crystal	system	functional	remark	NQCC C_Q for Ga-71 [MHz]	asymmetry ηQ of the quadrupole coupling tensor
gallium zinc oxide (amorphous, 5 Ga per 1 Zn)	Ga atom (bonded to 5 O; 3.54 Å from the defect) at an O vacancy holding two H (charge 0; as two H on metals; the missing O was bonded to 3 Ga; nearest metals Ga at 1.8 Å, Ga at 2.1 Å, Ga at 2.2 Å, Ga at 3.1 Å and Zn at 3.4 Å)	r²SCAN	such values missed their lab check; a learned potential made the glass	10.6	0.71